formula, space group, system, theory, remark, result
Ti3Pd2PtIn3, P-62m, -, HSE, -, density of states within about 0.4 eV of the Fermi level 0.288 states/eV per atom; spin polarisation near the Fermi level 1.53 %; shear modulus (Hill average) 55.68 GPa; Young's modulus (Hill average) 146.5 GPa; elastic constant C11 232.1 GPa; elastic constant C12 113.5 GPa
MnRhP, Pnma, -, r²SCAN, -, density of states within about 0.4 eV of the Fermi level 0.371 states/eV per atom; spin polarisation near the Fermi level -11.73 %; largest spin moment on one atom 3.652 μB
Y9AgPd5Cu3, Cm, distant dopant pair, SOGGA, -, density of states within about 0.4 eV of the Fermi level 0.705 states/eV per atom
WCr, Pm-3m, -, r²SCAN, -, density of states within about 0.4 eV of the Fermi level 0.488 states/eV per atom
Y8P3Se4S, R-3m, -, SCAN, -, density of states within about 0.4 eV of the Fermi level 0.332 states/eV per atom
La4Ge3, I-43d, -, rSCAN, doubtful, density of states within about 0.4 eV of the Fermi level 0.410 states/eV per atom
Ti2Ni9Sb, P4/mmm, "Si atom occupying a Sb lattice site, substitution level 1/4", SOGGA, -, density of states within about 0.4 eV of the Fermi level 0.436 states/eV per atom
L12 Ni3Sn, -, -, LDA (VWN), -, density of states within about 0.4 eV of the Fermi level 0.865 states/eV per atom
Ba5Al5Si, P-6m2, -, SG4, -, density of states within about 0.4 eV of the Fermi level 0.517 states/eV per atom
BaSr3Pd, Pm-3m, "K atom occupying a Ba lattice site, substitution level 1/8", r²SCAN, -, density of states within about 0.4 eV of the Fermi level 0.827 states/eV per atom
Ti3SiCN, P-3m1, "neutral B interstitial, simulation box of 48 atoms", r²SCAN, -, density of states within about 0.4 eV of the Fermi level 0.355 states/eV per atom
Ba2CaLaTe4, P2/m, -, r²SCAN+SOC, -, density of states within about 0.4 eV of the Fermi level 0.357 states/eV per atom
ZrTaIr6, P4/mmm, -, vdW-DF-C09, -, density of states within about 0.4 eV of the Fermi level 0.567 states/eV per atom
1T-palladium diselenide, -, "Sn atom occupying a Pd lattice site, substitution level 1/9", r²SCAN, -, density of states within about 0.4 eV of the Fermi level 0.362 states/eV per atom
NbRu2NiAl2, Amm2, "Ga atom occupying an Al lattice site (next to 4 Al, 2 Nb, 4 Ni and 4 Ru), doped with 12.5% gallium", BEEF-vdW, -, density of states within about 0.4 eV of the Fermi level 0.589 states/eV per atom
VNbMo2O10, P4mm, "neutral C interstitial, simulation box of 28 atoms", LDA, -, density of states within about 0.4 eV of the Fermi level 0.259 states/eV per atom; spin polarisation near the Fermi level 1.17 %; net spin moment of the cell 1.145 μB; largest spin moment on one atom 0.556 μB